r2SCAN gives Au2Cu3NiSn2 (space group Amm2) a density of states N(E) averaged over approximately EF ± 0.2 eV of 0.386 states/eV per atom, an arithmetic mean of the Voigt and Reuss shear moduli of 23.71 GPa, a Young's modulus E in the Hill approximation of 66.71 GPa, a Poisson's ratio (Hill) of 0.407, a longitudinal wave speed cL in a polycrystal of 3.594 km s⁻¹ and a transverse elastic wave velocity in the polycrystal of 1.426 km s⁻¹.
WC predicts that HfMo5 (space group Cmmm) has a density of states N(E) averaged over approximately EF ± 0.2 eV of 0.475 states/eV per atom.
LDA predicts that Zr3O (space group R-3c) has a density of states N(E) averaged over approximately EF ± 0.2 eV of 0.463 states/eV per atom.
r2SCAN predicts that strontium superoxide (space group P2/m) (remark: doubtful: a missing or small moment may come from starting with too little spin, or none) has a density of states N(E) averaged over approximately EF ± 0.2 eV of 1.223 states/eV per atom.
v2-sregTM predicts that Ti4SnSiC2 (space group P-6m2) (-1% strain applied along the [11-20] axis) has a density of states N(E) averaged over approximately EF ± 0.2 eV of 0.407 states/eV per atom.
LDA+SOC predicts that NbFeBC (space group P4/nmm) (constrained to the HfFeBC lattice) has a density of states N(E) averaged over approximately EF ± 0.2 eV of 0.584 states/eV per atom, a maximum site-projected spin moment of 1.520 Bohr magnetons and a maximum absolute local orbital moment of 0.042 Bohr magnetons.
WC predicts that Ni7Mg (space group Fm-3m) ((001)-plane biaxial strain: -0.5%) has a density of states N(E) averaged over approximately EF ± 0.2 eV of 1.228 states/eV per atom, a spin polarisation in the vicinity of the Fermi level of -65.01 % and a maximum site-projected spin moment of 0.505 Bohr magnetons.
SCAN gives YGe (space group P63/mmc) (started as NiAs type) a density of states N(E) averaged over approximately EF ± 0.2 eV of 0.802 states/eV per atom and an avg. Fermi velocity vF of 4.406 10⁵ m/s.
r2SCAN predicts that TiBi (space group P63/mmc) (initialized in the P63/mmc phase) has a density of states N(E) averaged over approximately EF ± 0.2 eV of 0.928 states/eV per atom and a relative energy E_rel vs. the CsCl-type polymorph of -182.1 meV per atom.
MS0 predicts that T′-La2CuO4 (space group I4/mmm) (-0.8% biaxial strain in the (100) plane) has a density of states N(E) averaged over approximately EF ± 0.2 eV of 0.103 states/eV per atom.
LDA gives LaCoZn3 (space group Pm-3m) (at 15 GPa) a density of states N(E) averaged over approximately EF ± 0.2 eV of 0.747 states/eV per atom.
r2SCAN predicts that Sc2CS (space group P-4m2) has a density of states N(E) averaged over approximately EF ± 0.2 eV of 0.092 states/eV per atom.
OFR2 predicts that V3Cr3Ge2 (space group R32) (-0.8% biaxial strain in the (0001) plane) has a density of states N(E) averaged over approximately EF ± 0.2 eV of 0.490 states/eV per atom.
r2SCAN gives Mn2SnPb3 (space group Fmm2) a density of states N(E) averaged over approximately EF ± 0.2 eV of 0.707 states/eV per atom, a spin polarisation in the vicinity of the Fermi level of -38.91 % and a maximum site-projected spin moment of 3.678 Bohr magnetons.
HSE03 gives YFeC2 (space group Amm2) a density of states N(E) averaged over approximately EF ± 0.2 eV of 0.218 states/eV per atom, a spin polarisation in the vicinity of the Fermi level of -13.38 % and a maximum site-projected spin moment of 2.084 Bohr magnetons.
PBEsol predicts that PdCuSn4 (space group P4/mmm) (+1.5% strain applied along the [001] axis) has a density of states N(E) averaged over approximately EF ± 0.2 eV of 0.352 states/eV per atom, an E_strain of 1.121 meV per atom and an axial stress under uniaxial loading (tensile positive) of 1.069 GPa.